net process consuming one W(CO)6(g) and 18/5 CH3CH(CH3)OH(g) and releasing 24/5 CH3C(CH3)O(g) and 12/5 CO2(g) per atom of solid W deposited
functional: ωB97M-V with measured sublimation enthalpies
remark: this method missed its lab check
ΔH_298K for the reaction: -1.35 eV

quartz (silica) (P3_221), Mg_{Si}-Li_{i}, net magnetization 1 μB (q = +2), 2 μB (q = +1), metastable geometry for q = +1
functional: HSE06
remark: it has rearranged away from the named sites; the same atoms are lower as another defect; a lower electronic state was found; one vibration describes it poorly; from an extrapolated curve; such values missed their lab check
HR factor, q = +2, starting at the q = +1 geometry: 27

amorphous In-Zn-O with In:Zn = 1:3, O atom (bonded to 2 In and 2 Zn at 1.96 to 2.21 Å), pristine structure from quench run 5
functional: r2SCAN
remark: such values missed their lab check; a learned potential made the glass
C_Q(¹⁷O): -2.11 MHz
EFG asymmetry parameter η: 0.57

orthorhombic ZrSi2 (zirconium disilicide) (Cmcm), Cr_{i} defect
functional: r2SCAN
remark: not checked against measurements
heat of solution of Cr from bulk chromium: 0.57 eV

gaseous As(NEt2)2(OH), name: bis(diethylamino)(hydroxy)arsine
functional: ωB97M-V//ωB97X-D3(BJ)
remark: the ion is at best metastable
As-centred 4p character of the orbital holding the additional electron in the structurally relaxed anion: 64 %
N-centred 2p character of the orbital holding the additional electron in the structurally relaxed anion: 18 %
O-centred 2p character of the orbital holding the additional electron in the structurally relaxed anion: 9 %
RMS radius of the excess-electron orbital in the relaxed anion: 2.0 angstrom

HfO2 (amorphous, surface OH: 6.7 nm⁻²), band of the bend of OH bonded to Hf (one mode per cell) at the reacting site before the step O-H* + MoO2Cl2 → O-MoO2Cl* + HCl, 1.2 nm² supercell
functional: r2SCAN+rVV10
remark: not checked against measurements; one small patch, and a learned potential made the glass
infrared intensity I⊥ (per cell, field perpendicular to the surface plane): 12 km/mol

orthorhombic NiSi (nickel monosilicide) (Pnma), Pt on one Ni site paired with O displaced from the center of a second, vacant Ni site, MnP prototype, 96 atoms in the defect-free supercell
functional: PBEsol on rescaled r2SCAN geometries
remark: not checked against measurements; may include binding to the vacancy beside O; the interaction reaches far, so further shells and periodic images may matter
binding energy (most stable structure identified, positive for attraction and negative for repulsion): 0.128 eV

Ni at the [1-100](11-24) STGB in hcp Ru (tilt axis [1-100], boundary plane (11-24)), areal solute density 1/0.65 nm⁻²
functional: RPBE
remark: only its sign in r2SCAN was checked against measurements
effect of solute on work of separation, per solute atom, Rice-Wang (positive = cohesion-enhancing, negative = embrittling), ground-state solute site on either fracture surface: -0.62 eV

amorphous In-Zn-O with In:Zn = 1:2, Zn atom (bonded to 4 O; 3.75 Å from the defect) at an O vacancy holding one H (charge +1; as H on metal; the missing O was bonded to 3 In and 2 Zn; nearest metals Zn at 1.9 Å, In at 2.1 Å, In at 2.5 Å, In at 2.7 Å and Zn at 2.7 Å)
functional: r2SCAN
remark: not checked against measurements; a learned potential made the glass; without the cell's charged background, about 0.2 eV higher per unit of positive charge; with the core hole its sign may differ
Zn 1s binding energy shift without final-state effects, relative to the Zn average in the defect-free film: 0.44 eV
Zn 1s BE shift (initial state only, same atom, defective minus pristine): 0.41 eV

initially bare MgO(100) surface with O replaced by 2 Cl (0.7 per nm²), recoil ejection of MgCl from the surface, outward-normal kick to the whole MgCl group incl. shared ligands, 4 Mg-O and 3 Cl-Mg bonds to the surface, Mg 2.45 Å below the highest atom, 1.41 nm² cell, 0 K, one trajectory, 15.18 eV recoil
functional: r2SCAN molecular dynamics
largest force drawing MgCl back toward the surface: 4.30 eV/Å
Δz of MgCl at F_max: 1.48 angstrom
θ of ejected MgCl (from the normal, on clearing the surface): 50 degrees
parallel kinetic energy E∥ of MgCl on clearing the surface: 0.96 eV
rotational and vibrational kinetic energy of MgCl on leaving the surface: 1.76 eV
slab KE as the MgCl fragment clears the surface: 1.16 eV

defect complex of an O vacancy and 2 N substituted for 2 adjoining O in the vicinity of the a-SiO2–a-InGaZnO4 interface (structural model 2), depth in a-InGaZnO4 = 1.3 Å, relative to interface 2
functional: TASK
remark: one site in one model; a metastable level in HSE06; the glass itself may hold the carrier; a nearby site is lower; a lower state of another sort isn't counted; the defect moves or rebonds away from this site; includes a wider rearrangement of the stack; the same calculation in HSE06 missed its lab check
Fermi level above the amorphous InGaZnO4 VBM at which charge states +3 and +2 have equal formation energy: 1.98 eV

O interstitial near the o-Hf0.5Zr0.5O2(100)/a-SiO2 interface, 5.6 Å into the orthorhombic Hf0.5Zr0.5O2 from interface 2, bonded to 2 Hf + 1 O at charge 0, bonded to 2 Hf + 1 Zr at charge -2
functional: HSE06
remark: one site in one model; a metastable level; this method missed its lab check
unrelaxed -1 → -2 transition level above the valence band of orthorhombic Hf0.5Zr0.5O2: 3.62 eV
E_rel (q: -1 → -2, after the vertical transition): 1.86 eV
unrelaxed -2 → -1 transition level above the valence band of orthorhombic Hf0.5Zr0.5O2: 0.38 eV
E_rel (q: -2 → -1, after the vertical transition): 1.38 eV
mass-weighted displacement ΔQ between charge states -1 and -2: 3.2 amu^½ Å

monoclinic gallium oxide, Ca_{Ga}-Vac_{O}, lowest formation energy configuration for each q
functional: r2SCAN
remark: not checked against measurements
lowest eigenvalue of the elastic dipole tensor in charge state -1, with the Fermi level at the VBM (positive for lattice expansion): 3.4 eV
elastic dipole P_mid (intermediate eigenvalue, positive for outward expansion of the crystal), charge -1, EF = VBM: 8.6 eV
largest principal value of the elastic dipole tensor in charge state -1 with the Fermi level at the VBM (positive for lattice expansion): 8.9 eV

reactant complex (RC) of the protolysis Al(NH2)2F(g) + NH3(g) → Al(NH2)3(g) + HF(g), total electron spin 0
functional: r2SCAN-D4//ωB97X-D3(BJ)
remark: not checked against measurements
298 K enthalpy referenced to the isolated reactants: -103.4 kJ mol⁻¹

the reaction Hf(NH3)CpCl3* → Hf(NH3)CpCl2* + Cl* on Hf/N-terminated HfN(100)
functional: r2SCAN+rVV10//rev-vdW-DF2
remark: this method puts whole depositions too far uphill; an adsorbate's ring lies on the surface, and has nearly left its metal
reaction energy E_rxn, non-interacting separate adsorbates: 0.63 eV

c-boron arsenide, Cd_{B} defect, dopant-favourable growth limit, (Δμ_Cd, Δμ_B) = (-0.44, -0.24) eV with respect to the elements
functional: r2SCAN with HSE06 band edges
remark: not converged with the cell's size; not checked against measurements
defect formation energy ΔHD,q (q = 0, EF = EV): 4.08 eV
defect formation energy ΔHD,q (q = -1, EF = EV): 4.72 eV
energy of defect formation with the Fermi level at the gap centre: 3.81 eV